compound  space group  case  method  d_NN(Ta), bulk, q = 0 [Å]  Löwdin partial charge of Ta in the bulk for the 0 charge state [e]  Hirshfeld moment on the Ta atom in the bulk crystal (q = 0) [μ_B]  relaxation volume in the bulk, charge state 0 [Å3]
Si  Fd-3m, cubic  Ta_Si at the 90° Shockley partial, Burgers vector 1/6⟨112⟩, line along ⟨110⟩, glide plane (111), core structure: glide set, with the single-period reconstruction, one defect per 15.4 Å of line  r²SCAN  2.50  0.65  0.65  9.9